## ordered Hf0.5Zr0.5O2 [Pc, no. 7], N(O)–N(O) pair, polar orthorhombic phase, Hf and Zr in alternate (001) planes, charge +1, spin 1/2, on the O site with 1 Hf and 2 Zr at a mean 2.11 Å and the O site with 1 Hf and 2 Zr at a mean 2.11 Å, about C1 symmetry, nucleus: Zr with 6 O at 2.11 to 2.34 Å and 1 N at 2.19 Å, 3.03 Å from the atom with the most spin
HSE results
remark: the isotropic part is numerically unsure by about 3 MHz; the isotropic part lacks core polarization
isotropic hyperfine parameter a for zirconium-91: -56.6 MHz